| Crystal | Space group | Method | Remark | Aggregate shear-wave velocity VS [km s⁻¹] | Debye temperature ΘD from the average sound velocity [K] |
|---|---|---|---|---|---|
| Al₃PAs₂ | I4̄m2, No. 119 | DFT (PBEsol) | - | 3.565 | 421.4 |
| Al₄N₃P | Cm, No. 8 | PET-MAD-S 1.6 (machine-learned potential) | - | 5.495 | 782.0 |
| TaAl | P2₁/m, No. 11 | DFT (r2SCAN) | - | 2.455 | 321.6 |
| Si3GeC6 | Cm | MACE-MPA-0 (machine-learned potential) | doubtful: it relaxed to a cell whose proportions differ from the given one's by over 8% | 4.351 | 673.6 |
| ordered AlP₀.₆As₀.₄ | R3m, No. 160 | DFT (PBEsol) | - | 3.834 | 457.8 |
| ordered Mg₀.₅Zn₀.₅Ga₂O₄ | F4̄3m, No. 216 | DFT (PBEsol) | - | 3.750 | 571.5 |
| Co₄As₃PSeS₃ | R3, No. 146 | DFT (PBEsol) | - | 4.254 | 581.5 |
| SnSi₅C₆ | P3m1, No. 156 | DFT (PBEsol) | - | 6.187 | 907.5 |
| Ba₄Y₃LuO₁₀ | Cm, No. 8 | DFT (PBEsol) | - | 2.684 | 340.8 |
| ZnPb₂Br₅Cl | Cm, No. 8 | DFT (PBEsol) | - | 1.169 | 125.6 |
| Ga₃Al₄As₇ | R3m, No. 160 | DFT (PBEsol) | - | 3.060 | 357.1 |
| ordered LaW₂PbSi₀.₅Ge₀.₅C | I4mm, No. 107 | DFT (PBEsol) | - | 2.635 | 331.2 |
| ordered Ga₀.₂₅Al₀.₇₅As₀.₇₅Sb₀.₂₅ | R3m, No. 160 | DFT (PBEsol) | - | 2.945 | 336.7 |
| ZrSnO₄ | I4₁md, No. 109 | PET-OMAD-S (machine-learned potential) | - | 3.300 | 475.9 |
| Ti₆IrSb | Pm3̄, No. 200 | HISS | - | 2.795 | 368.1 |
| ScGaAl₃As₅ | Imm2, No. 44 | DFT (PBEsol) | - | 1.862 | 218.5 |